Computed values

orthorhombic K4Bi3 (Cmcm) / PBE / ΔEf: -0.4 eV atom⁻¹
Ta2VN3 (P-6) / r²SCAN+rVV10 / ΔEf: -1.3 eV atom⁻¹
monoclinic PdPt3Ni4Si8 (Pm) / r2SCAN (remark: doubtful: it includes the strain energy of another functional's geometry) / ΔEf: -0.5 eV atom⁻¹
rhombohedral Hf2CN (R-3m) / PBE (remark: doubtful) / ΔEf: -1.4 eV atom⁻¹
monoclinic MgPt3N3F3 (Pm) / PET-MAD-S 1.6 (machine-learned potential) / ΔEf: -0.6 eV atom⁻¹
ordered VSe1.5S0.5, 2D form / PET-OMat-S (machine-learned potential) / ΔEf: -0.7 eV atom⁻¹
tetragonal TaRuCN (P4/mmm) / LDA / ΔEf: -0.2 eV atom⁻¹
TiSi2-type TiGe2 / PBE / ΔEf: -0.4 eV atom⁻¹